First-principles data

We ran r2SCAN+rVV10 with HSE06 band edges on the sodium (100)/magnesium oxide (100) interface, lattice match 2 (remark: this method failed a lab check: a barrier's change between two metals on one substrate) and found that its Ec − EF at the interface is 2.34 eV and its EF − Ev at the interface is 4.36 eV. We ran r2SCAN+rVV10 with HSE06 band edges on the ML tin monosulfide/zirconium silicon selenide interface (remark: this method failed a lab check: a barrier's change between two contacts, against spectra) and found that its Ec − EF at the interface is 1.72 eV and its EF − Ev at the interface is 0.413 eV. When the Cu3Sn (100)/boron arsenide (110) interface is calculated with r2SCAN+rVV10 with HSE06 band edges (remark: this method failed a lab check: a barrier's change between two metals on one substrate), the Ec − EF at the interface is 1.34 eV and the EF − Ev at the interface is 0.414 eV. When the aluminum (111)/aluminum antimonide (111)B interface, lattice match 3 is calculated with r2SCAN+rVV10 with HSE06 band edges (remark: this method failed a lab check: a barrier's change between two metals on one substrate), the Ec − EF at the interface is 1.32 eV and the EF − Ev at the interface is 0.232 eV. When nickel disilicide/gallium phosphide (100) is calculated with r2SCAN with HSE06 band edges (remark: this method failed a lab check: a barrier's change between two contacts on one III–V crystal; this method failed a lab check: a barrier's change between two nitrides or other such compounds on Si or Ge), the Ec − EF at the interface is 1.59 eV and the EF − Ev at the interface is 0.641 eV. We ran r2SCAN+rVV10 with HSE06 band edges on the hexagonal lanthanum (0001)/zirconium silicate (100) interface (remark: this method failed a lab check: a barrier's change between two metals on one substrate) and found that its Ec − EF at the interface is 1.07 eV and its EF − Ev at the interface is 5.42 eV. We ran r2SCAN+rVV10 with HSE06 band edges on the ScPd3 (100)/calcium zirconate (010) interface (remark: this method failed a lab check: a barrier's change between two metals on one substrate) and found that its Ec − EF at the interface is 1.73 eV and its EF − Ev at the interface is 3.90 eV. We ran r2SCAN+rVV10 with HSE06 band edges on the gallium (111)/t-ZrO2 (100) interface (remark: this method failed a lab check: a barrier's change between two metals on one substrate) and found that its Ec − EF at the interface is 1.43 eV and its EF − Ev at the interface is 4.26 eV. When nickel germanide/Ga2AsSb (001) is calculated with r2SCAN with HSE06 band edges (remark: this method failed a lab check: a barrier's change between two contacts on one III–V crystal; this method failed a lab check: a barrier's change between two nitrides or other such compounds on Si or Ge), the Ec − EF at the interface is 0.142 eV and the EF − Ev at the interface is 0.270 eV. We ran r2SCAN with HSE06 band edges on Ti5Ge3 on CdSe(10-10) (remark: this method failed a lab check: a barrier's change between two contacts on one III–V crystal; this method failed a lab check: a barrier's change between two nitrides or other such compounds on Si or Ge) and found that its Ec − EF at the interface is 0.129 eV and its EF − Ev at the interface is 1.29 eV. We ran r2SCAN+rVV10 with HSE06 band edges on the aluminum (100)/orthorhombic strontium zirconate (001) interface, lattice match 4 (remark: this method failed a lab check: a barrier's change between two metals on one substrate) and found that its Ec − EF at the interface is 0.570 eV and its EF − Ev at the interface is 4.73 eV. When calcium fluoride (110) with a vanadium (110) overlayer is calculated with r2SCAN+rVV10 with HSE06 band edges, the Ec − EF at the interface is 2.88 eV.